Task: estimate the HSE03 result for rhombohedral Al5N2P2As in R3m, No. 160.
Answer: density of states within about 0.2 eV of the Fermi level 0.025 states/eV per atom

Task: estimate the r2SCAN+D3(BJ) result for monoclinic ordered AsSeI0.25Br0.75 in Cm, No. 8.
Answer: volume 27.7 Å³/atom

Task: estimate the optB88-vdW result for Ca2Y4Pt5Au in I4/mmm (remark: doubtful: it includes the strain energy of another functional's geometry).
Answer: energy of formation -1.17 eV/atom

Task: estimate the vdW-DF2 result for trigonal ZrPtS3Te in P3m1, No. 156 (with the lattice vectors of ZrHfS3Te).
Answer: calculated band gap 0.00 eV

Task: estimate the LDA result for monoclinic ordered In0.5Ga0.5Al2N2P in Cm, No. 8 (remark: doubtful: it includes the strain energy of another functional's geometry).
Answer: energy of mixing from InAl2N2P and GaAl2N2P in the P3m1 structure -1.847 meV/atom

Q: What does LDA give for tetragonal RhCu5 in P4/mmm, No. 123?
A: The volume is 11.3 Å³/atom.

Q: What does SevenNet-0 (machine-learned potential) give for In4AlP3Sb2 in Imm2?
A: The volume is 28.8 Å³/atom.

Q: What does r2SCAN+D3(BJ) give for 1T-SnSe2 (under uniaxial strain of -1% in the [0001] direction)?
A: The energy relative to the unstrained cell is 0.254 meV/atom and the uniaxial stress, positive in tension is -0.272 GPa.

Q: What does PBEsol+DMFT give for rhombohedral LaBiRuAlO6 in R3, No. 146 (under an applied pressure of 12 GPa)?
A: The largest lasting moment of a d shell in the paramagnet is 0.877 μB and the largest instantaneous moment of a d shell is 1.365 μB.

Q: What does PET-OMAD-S (machine-learned potential) give for cubic Mg2NiAu in Fm-3m, No. 225?
A: The bulk modulus is 92 GPa.

Q: What does HSE06+D3(BJ) give for monoclinic As4Se5 in P21/m, No. 11 (under an applied pressure of 6 GPa)?
A: The volume is 21.8 Å³/atom.

Task: estimate the HSE06 result for hexagonal ScCo3B2 in P6/mmm, No. 191.
Answer: density of states within about 0.2 eV of the Fermi level 0.283 states/eV per atom

Q: What does r2SCAN give for tetragonal SrRu2GeP in I4mm, No. 107?
A: The phonon-limited resistivity at 300 K is 22.6 μΩ cm.

Task: estimate the PBEsol+SOC result for Ti3RhMnCo in I4/mmm.
Answer: net moment 0.11 μB/atom

Q: What does LDA give for defect chalcopyrite ZnAl2Se4?
A: The energy relative to the P-42m structure is -7.06 meV/atom.

Q: What does PBEsol give for monoclinic Ag2Au2SnPbO4 in C2, No. 5?
A: The transverse speed of sound in a polycrystal is 1.264 km/s and the elastic Debye temperature is 166.1 K.

Task: estimate the HSE06 result for B1 TaC ((110) biaxial strain, ε∥ = +1.6%, ε⊥ = 0).
Answer: density of states within about 0.2 eV of the Fermi level 0.259 states/eV per atom, mean Fermi velocity 11.62 10⁵ m/s, energy relative to the unstrained cell 14.32 meV/atom and mean in-plane stress, positive in tension 12.58 GPa

Task: estimate the HSE06 result for cubic TaRu2Cu in Fm-3m, No. 225 (with the lattice vectors of TaRu2Al).
Answer: calculated band gap 0.00 eV

Task: estimate the PBEsol result for La2InSn in P4/mmm.
Answer: elastic Debye temperature 214.8 K

Task: estimate the HSE06 result for rhombohedral FrPtCl6 in R-3m, No. 166.
Answer: density of states within about 0.4 eV of the Fermi level 1.126 states/eV per atom and highest zone-centre vibration of the computed cell 351.1 cm⁻¹

Q: What does r2SCAN+D3(BJ) give for monoclinic PtSnS4 in C2/m, No. 12?
A: The volume is 20.8 Å³/atom.

Q: What does r2SCAN+rVV10 give for SrPtGe3 in I4mm?
A: The volume is 20.3 Å³/atom.

Task: estimate the HSE06 result for orthorhombic Ag3Al5 in Amm2, No. 38.
Answer: density of states within about 0.2 eV of the Fermi level 0.232 states/eV per atom

Task: estimate the rVV10 result for WPtS3Te in P3m1.
Answer: bulk modulus 46 GPa